Calculations on Ruddlesden-Popper Sr3Fe2O6 with r2SCAN yield a shear modulus G of 61 GPa and a Young's modulus of elasticity of 155 GPa.

With r²SCAN+rVV10, we obtain for SiSe (Cmc2_1) a formation energy per atom of -0.33 eV/atom.

With HSE06, we obtain for ScInO3 (R-3) a calculated energy band gap of 4.92 eV.

With r²SCAN+rVV10, we obtain for ordered Ga0.5Al0.5Sb (I-42d) (temperature: 300) a largest eigenvalue of κ_lat (r2SCAN, phonon BTE, T = 300 K) of 43.12 W/m-K, an average LTC at room temperature excluding isotope scattering, from r2SCAN Boltzmann transport calculations of 43.00 W/m-K, a 4ph scattering rate Γ_4ph normalised by the total rate for heat-carrying modes at room temperature (BTE with r2SCAN force constants) of 18.6 %, a Λ50 at room temperature (phonon BTE, r2SCAN) of 1279.1 nm, a r2SCAN-BTE κl ∥ a at room temperature of 43.12 W/m-K and a lattice thermal conductivity along the b axis at room temperature (BTE, r2SCAN) of 43.12 W/m-K.

With G0W0 from r²SCAN, we obtain for Al5C3N (P63/mmc) a calculated direct QP gap (G₀W₀+SOC) of 3.39 eV and a calculated G0W0+SOC direct–fundamental gap difference of 0.74 eV.

With r²SCAN+rVV10, we obtain for SrSeO4 (I4_1/a) a formation energy per atom of -1.91 eV/atom. In the lab, SrSeO4 (monoclinic, P21/c) shows a formation enthalpy of -1156 kJ/mol.

Calculations on TiVO3 (R3c) with r²SCAN+U yield a mean free path at which the normalized cumulative κph reaches 0.5 at room temperature in r²SCAN+U BTE calculations of 35.7 nm and a relative weight of four-phonon processes in the scattering of heat-conducting phonons at room temperature (r2SCAN+U Boltzmann transport) of 3.3 %.

With G0W0 with spin-orbit coupling, we obtain for CuAu-ordered In0.5Al0.5As a calculated energy band gap of 1.55 eV.

Calculations on the (001) surface of ScRu2P2 (I4/mmm) with r2SCAN yield a vacuum work function of 2.61 eV.

Calculations on sodalite-type Sr4Al6O12Se with r²SCAN+rVV10 yield a theoretical density of 3.24 g/cc, a formation energy with respect to competing phases of 17 meV atom⁻¹ and a cohesive energy of 6.18 eV/atom.

With r²SCAN+rVV10, we obtain for ordered Cd0.8Zn0.2S (R3m) a lightest principal electron mass of 0.17 m_0, an electron effective mass in the heaviest direction of 0.17 m_0, a splitting between the lowest and next conduction bands at the conduction band minimum of 1.24 eV, a smallest vertical gap to the next band up among states near the conduction band edge of 1.00 eV, a splitting between the spin-up and spin-down conduction band minima of 0.00 eV and a minimum eigenvalue of the hole effective-mass tensor of 0.74 m_0.

With r2SCAN, we obtain for Fe5Si3 (P63/mcm) a formation energy per atom of -0.24 eV/atom. Measurements on it find a formation enthalpy of -245 kJ/mol (298 K).

With Boltzmann equation in r²SCAN, we obtain for CaGd2Te4 (P2/m) (remark: without scattering by spins) a κL anisotropy (max/min) at room temperature from the r²SCAN phonon BTE of 2.19, a lowest directional κL at room temperature (r2SCAN, phonon BTE) of 1.60 W/m-K and a r2SCAN direction-averaged lattice thermal conductivity κL at room temperature of 2.64 W/m-K.

Calculations on rhombohedral BiFeO3 (R3c) with a switching path (energies and Berry phases in r²SCAN+U) yield an ideal polarisation reversal field of 11.6 MV/cm.

With r²SCAN+rVV10, we obtain for AgCuHgSiS4 (Pc) a theoretical density of 5.37 g/cc, a formation energy with respect to competing phases of 2 meV atom⁻¹ and a cohesive energy of 3.60 eV/atom.

Calculations on the (20-1) surface of Sr2Bi2O2S3 (C2/m) with r²SCAN+rVV10 yield an ionisation energy of 5.28 eV.